DFT results

Calculations on WCl5 adsorbed on a full inhibitor layer of acetylacetone (enol) (bound by Hacac → C5H7O2* + ½ H2; 2.7 per nm²) on W (110), bare (1.48 nm² cell) with transition-state theory on r2SCAN+rVV10 (remark: not checked against measurements; the adsorbed precursor is ionized, so this holds only at about one per cell; with estimated vibrations) yield an Arrhenius activation energy of molecular desorption at 400 °C of 0.94 eV, a base-10 logarithm of the Arrhenius A factor for non-dissociative desorption in s⁻¹ at 400 °C of 17.0, a log10[k_des,mol (s⁻¹)] at 250 °C of 7.9, a log10[k_des,mol (s⁻¹)] at 400 °C of 10.0 and a log10[k_des,mol (s⁻¹)] at 550 °C of 11.2.

With transition-state theory on ωB97M-V//r2SCAN+rVV10, we obtain for 1-octanethiol adsorbed on amorphous Al2O3 film surface with an areal OH density of 7.2/nm² (2.22 nm² cell) (remark: not checked against measurements; one patch of a glass that a learned potential made; the slab has a lower form) an Arrhenius activation energy of molecular desorption at 250 °C of 1.26 eV, a log10[k_des,mol (s⁻¹)] at 150 °C of 4.4, a log10[k_des,mol (s⁻¹)] at 250 °C of 7.3, a log10[k_des,mol (s⁻¹)] at 350 °C of 9.2 and a log10[k_des,mol (s⁻¹)] at 450 °C of 10.6.

With transition-state theory on rev-vdW-DF2//r2SCAN+rVV10, we obtain for H2O adsorbed on a full inhibitor layer of chlorotrimethylsilane (bound by SiMe3Cl + H* → SiC3H9* + HCl; 2.5 per nm²) on amorphous HfO2 film surface with an areal OH density of 6.7/nm² (1.19 nm² cell) (remark: r2SCAN+rVV10 missed its lab check on layers' densities and losses; one patch of a glass that a learned potential made) an Arrhenius activation energy of molecular desorption at 250 °C of 0.75 eV, a log10[k_des,mol (s⁻¹)] at 150 °C of 7.6, a log10[k_des,mol (s⁻¹)] at 250 °C of 9.3, a log10[k_des,mol (s⁻¹)] at 350 °C of 10.5 and a log10[k_des,mol (s⁻¹)] at 450 °C of 11.3.

Calculations on HfCl4 adsorbed on a-SiO2 substrate with 4.1 Si-CH3 sites per square nanometre (1.45 nm² cell) with transition-state theory on r2SCAN+rVV10 (remark: not checked against measurements; one patch of a glass that a learned potential made; the slab may have a lower form) yield an Arrhenius activation energy of molecular desorption at 250 °C of 0.83 eV, a base-10 logarithm of the Arrhenius A factor for non-dissociative desorption in s⁻¹ at 250 °C of 16.8, a log10[k_des,mol (s⁻¹)] at 150 °C of 6.9, a log10[k_des,mol (s⁻¹)] at 250 °C of 8.8, a log10[k_des,mol (s⁻¹)] at 350 °C of 10.1 and a log10[k_des,mol (s⁻¹)] at 450 °C of 11.0.

Calculations on MoO2Cl2 adsorbed on a full inhibitor layer of benzotriazole (bound by benzotriazole + NH2* → C6H4N3* + NH3; 3.4 per nm²) on a-Si3N4 slab terminated by NH2 (4.3 nm⁻²) and NH (4.3 nm⁻²) (1.16 nm² cell) with transition-state theory on HSE06-D3(BJ)//r2SCAN+rVV10 (remark: not checked against measurements; one patch of a glass that a learned potential made; the slab has a lower form; with estimated vibrations) yield an Arrhenius activation energy of molecular desorption at 400 °C of 0.95 eV, a log10[k_des,mol (s⁻¹)] at 250 °C of 8.5, a log10[k_des,mol (s⁻¹)] at 400 °C of 10.5 and a log10[k_des,mol (s⁻¹)] at 550 °C of 11.8.

With transition-state theory on rev-vdW-DF2//r2SCAN+rVV10, we obtain for MoO2Cl2 adsorbed on a full inhibitor layer of acetic acid (bound by AcOH → C2H3O2* + ½ H2; 7.6 per nm²) on Ru (0001), bare (1.57 nm² cell) (remark: not checked against measurements; the adsorbed precursor is ionized, so this holds only at about one per cell; with estimated vibrations) an Arrhenius activation energy of molecular desorption at 400 °C of 0.50 eV, a log10[k_des,mol (s⁻¹)] at 250 °C of 11.6 and a log10[k_des,mol (s⁻¹)] at 400 °C of 12.7.

With transition-state theory on r2SCAN+rVV10, we obtain for SiHCl3 adsorbed on Ge(100)-p(2×2) (bare surface, buckled dimers) (1.28 nm² cell) an Arrhenius activation energy of molecular desorption at 250 °C of 0.37 eV, a base-10 logarithm of the Arrhenius A factor for non-dissociative desorption in s⁻¹ at 250 °C of 16.0, a log10[k_des,mol (s⁻¹)] at 150 °C of 11.5, a log10[k_des,mol (s⁻¹)] at 250 °C of 12.4 and a log10[k_des,mol (s⁻¹)] at 350 °C of 12.9.

Calculations on Mo(CO)6 adsorbed on a full inhibitor layer of CF3COOH (bound by CF3COOH → C2OF3* + O* + ½ H2; 3.9 per nm²), less one molecule per cell, on Mo (110), bare (1.54 nm² cell) with transition-state theory on optB88-vdW//r2SCAN+rVV10 (remark: not checked against measurements; with estimated vibrations) yield an Arrhenius activation energy of molecular desorption at 250 °C of 0.77 eV, a log10[k_des,mol (s⁻¹)] at 150 °C of 7.2, a log10[k_des,mol (s⁻¹)] at 250 °C of 9.0 and a log10[k_des,mol (s⁻¹)] at 350 °C of 10.2.

Calculations on MoO2Cl2 adsorbed on a full inhibitor layer of trimethoxy(propyl)silane (bound by Si(nPr)(OMe)3 + H* → SiC5H13O2* + CH4O; 2.0 per nm²) on amorphous TiO2 film surface with an areal OH density of 4.1/nm² (1.46 nm² cell) with transition-state theory on r2SCAN+rVV10 (remark: not checked against measurements; one patch of a glass that a learned potential made; with estimated vibrations) yield an Arrhenius activation energy of molecular desorption at 400 °C of 1.32 eV, a base-10 logarithm of the Arrhenius A factor for non-dissociative desorption in s⁻¹ at 400 °C of 17.9, a log10[k_des,mol (s⁻¹)] at 250 °C of 5.1, a log10[k_des,mol (s⁻¹)] at 400 °C of 8.0 and a log10[k_des,mol (s⁻¹)] at 550 °C of 9.8.

Calculations on MoO2Cl2 adsorbed on a full inhibitor layer of HCOOH (bound by HCOOH → CHO2* + ½ H2; 5.6 per nm²) on pristine TiN(100) (1.78 nm² cell) with transition-state theory on r2SCAN+rVV10 (remark: not checked against measurements; with estimated vibrations) yield an Arrhenius activation energy of molecular desorption at 400 °C of 0.45 eV, a base-10 logarithm of the Arrhenius A factor for non-dissociative desorption in s⁻¹ at 400 °C of 16.4, a log10[k_des,mol (s⁻¹)] at 250 °C of 12.0 and a log10[k_des,mol (s⁻¹)] at 400 °C of 13.0.

Calculations on WCl5 adsorbed on bare Cu(111) (0.88 nm² cell) with transition-state theory on rev-vdW-DF2//r2SCAN+rVV10 (remark: this method missed its lab check on desorption) yield an Arrhenius activation energy of molecular desorption at 250 °C of 1.81 eV, a log10[k_des,mol (s⁻¹)] at 150 °C of -4.0, a log10[k_des,mol (s⁻¹)] at 250 °C of 0.1, a log10[k_des,mol (s⁻¹)] at 350 °C of 2.9 and a log10[k_des,mol (s⁻¹)] at 450 °C of 4.9.

With transition-state theory on HSE06-D3(BJ)//r2SCAN+rVV10, we obtain for pyridine adsorbed on AlN(0001) surface terminated by NH2 on three quarters of the top Al and by NH3 on the remaining quarter (1.00 nm² cell) (remark: not checked against measurements; the polar slab has an unscreened field) an Arrhenius activation energy of molecular desorption at 250 °C of 0.41 eV, a log10[k_des,mol (s⁻¹)] at 150 °C of 10.9, a log10[k_des,mol (s⁻¹)] at 250 °C of 11.9, a log10[k_des,mol (s⁻¹)] at 350 °C of 12.5 and a log10[k_des,mol (s⁻¹)] at 450 °C of 12.9.

Calculations on MoCl5 adsorbed on a full inhibitor layer of aniline (bound by aniline + OH* → C6H6N* + H2O; 2.7 per nm²) on a-MoO3 surface (4.1 OH nm⁻²) representing the native oxide of molybdenum (1.46 nm² cell) with transition-state theory on r2SCAN+rVV10 (remark: not checked against measurements; one patch of a glass that a learned potential made; with estimated vibrations) yield an Arrhenius activation energy of molecular desorption at 400 °C of 1.02 eV, a base-10 logarithm of the Arrhenius A factor for non-dissociative desorption in s⁻¹ at 400 °C of 17.4, a log10[k_des,mol (s⁻¹)] at 250 °C of 7.5, a log10[k_des,mol (s⁻¹)] at 400 °C of 9.7 and a log10[k_des,mol (s⁻¹)] at 550 °C of 11.1.

With transition-state theory on rev-vdW-DF2//r2SCAN+rVV10, we obtain for HfCl4 adsorbed on amorphous Ta2O5 film surface with an areal OH density of 4.7/nm² (1.27 nm² cell) (remark: not checked against measurements; one patch of a glass that a learned potential made; the slab has a lower form) an Arrhenius activation energy of molecular desorption at 250 °C of 1.72 eV, a log10[k_des,mol (s⁻¹)] at 150 °C of -2.7, a log10[k_des,mol (s⁻¹)] at 250 °C of 1.3, a log10[k_des,mol (s⁻¹)] at 350 °C of 3.9 and a log10[k_des,mol (s⁻¹)] at 450 °C of 5.8.

With transition-state theory on r2SCAN+rVV10, we obtain for tricarbonyl(trimethylenemethane)ruthenium adsorbed on a full inhibitor layer of acetic acid (bound by AcOH + OH* → C2H3O2* + H2O; 3.4 per nm²), less one molecule per cell, on native oxide of tungsten, modeled as amorphous WO3 with 4.1 OH per nm² (1.46 nm² cell) (remark: not checked against measurements; one patch of a glass that a learned potential made; with estimated vibrations) an Arrhenius activation energy of molecular desorption at 250 °C of 0.67 eV, a base-10 logarithm of the Arrhenius A factor for non-dissociative desorption in s⁻¹ at 250 °C of 17.6, a log10[k_des,mol (s⁻¹)] at 150 °C of 9.6, a log10[k_des,mol (s⁻¹)] at 250 °C of 11.1 and a log10[k_des,mol (s⁻¹)] at 350 °C of 12.1.

With transition-state theory on optB88-vdW//r2SCAN+rVV10, we obtain for tricarbonyl(trimethylenemethane)ruthenium adsorbed on a full inhibitor layer of butylphosphonic acid (bound by BuPO3H2 + H* → PC4H10O3* + H2; 5.1 per nm²), less one molecule per cell, on 2×1-reconstructed Si(100) with both atoms of each dimer terminated by one H apiece (1.18 nm² cell) (remark: not checked against measurements; with estimated vibrations) an Arrhenius activation energy of molecular desorption at 250 °C of 0.68 eV, a log10[k_des,mol (s⁻¹)] at 150 °C of 9.5, a log10[k_des,mol (s⁻¹)] at 250 °C of 11.0 and a log10[k_des,mol (s⁻¹)] at 350 °C of 12.1.